AgPd(IO3)3 (P-1) by PBEsol (remark: it relaxed far from the starting structure) => theoretical band gap 1.48 eV
Tl3AsSe3 (R3m), on the r2SCAN+rVV10 structure by HLE17 => theoretical band gap 1.21 eV; vs experimental value: band gap = 1.3 eV
α-MoO3 (Pnma), on the r2SCAN+rVV10 structure by QSGW with the vertex => theoretical band gap 4.37 eV; vs experimental value: optical gap = 3.05 eV (approximate)
Mg7Si4O14(OH)2 (C2) by HSE06+D3 => theoretical band gap 6.65 eV